## ZrN/HfO2/SiO2 structure (t_HfO2 = 2.3 nm, t_SiO2 = 0.7 nm) whose cap, oxygen, contact and second planes respectively contain 2 Al, 3 vacant site(s), 4 vacant site(s) and 3 O
PBEsol rigid separation results
work of separation (WoS): 6.41 J m⁻²